orthorhombic SnPbZn2Rb4 (space group Amm2, #38), neutral Sn monovacancy, 32 atoms/cell by DFT (r2SCAN) (remark: doubtful: the moment doesn't fit the electron count, so bands are partly filled on this k-mesh) -> total spin moment m_s of the cell 1.251 Bohr magnetons, largest on-site spin moment 0.047 Bohr magnetons